compound  space group  method  result
Sn2PbGeSe2Te2  Pm  r²SCAN+rVV10  mean Ge–neighbor distance (3 nearest neighbors) 2.673 angstrom; mean Pb–neighbor distance (3 nearest neighbors) 2.961 angstrom
Mg2Ge2P3Bi  C2  r²SCAN  mean Ge–neighbor distance (3 nearest neighbors) 2.358 angstrom
ordered Sn0.5Ge0.5Se  Cm  r²SCAN+rVV10  mean Ge–neighbor distance (3 nearest neighbors) 2.576 angstrom; mean Sn–neighbor distance (3 nearest neighbors) 2.737 angstrom